Simulation summary

Ga4InZn3Cd2As5S5 (Pmm2, No. 25) / DFT-r2SCAN / volume per atom 23 A^3/atom
Al2GaN3 (P63mc, No. 186), temperature: 300 / DFT-r2SCAN / phonon thermal conductivity κph in the direction where it is highest, from the Boltzmann equation with r2SCAN at 300 K 192.77 W/m·K / directionally averaged lattice thermal conductivity κl at 300 K for a monoisotopic composition (Peierls–Boltzmann equation, r2SCAN) 168.31 W/m·K / four-phonon contribution to the total scattering rate of heat-carrying phonons at 300 K (BTE, r2SCAN) 2.3 % / phonon mean free path at which the normalized cumulative κL reaches 0.5 (BTE with r2SCAN, T = 300 K) 362.3 nm / lattice thermal conductivity κa at 300 K from r2SCAN BTE calculations 192.77 W/m·K / lattice contribution to the thermal conductivity along b at 300 K (Boltzmann transport, r2SCAN meta-GGA) 192.77 W/m·K
MoRb2O4 (Fd-3m, No. 227) / DFT-r2SCAN / net spin moment 0.0 Bohr magnetons per atom
Cd2Sc2O(01-13) surface (P-3m1, No. 164) / r2SCAN+rVV10 / E_surf 1.2 J m⁻²
Y2CF2 (P63mc, No. 186) / DFT-r2SCAN / K0 101 GPa
LiBeSb (P63mc) / DFT-HSE06 / calculated energy gap 1.5 eV
Ba3Hf3Si2O13 (P-62m) / DFT-r2SCAN / net spin moment 0.0 Bohr magnetons per atom
half-Heusler NiTiGe (F-43m, No. 216), temperature: 300, bands: hse06, carriers: holes, doping: 19 / r2SCAN's bands fitted to HSE06's (with spin-orbit coupling) / Eg of the adopted band structure in HSE06 with spin-orbit interaction 0.85 eV
Ni2Pt3 (C2/m), element: Ni / r2SCAN, with a core hole / mean Ni 2p3/2 core-level binding energy from core-hole calculations 851.77 eV / range of Ni 2p3/2 core-level binding energies across sites 0.00 eV
ZrBe4C3 (R-3m), spin-orbit: if heavy / phonons alone in r2SCAN, at 300 K / phonon contribution to the electrical resistivity at 300 K 31.70 μΩ·cm / conduction-electron mean free path at 300 K calculated with r2SCAN plus any correction for spin-orbit interaction 17.3 nm
kyanite (Al2SiO5) / DFT-r2SCAN / static k value 8 [observed: static permittivity 7.8 (kyanite)]
La2O2Te (P-3m1, No. 164) / DFT-r2SCAN (remark: without LO-TO splitting) / highest Γ-point phonon frequency 387 cm-1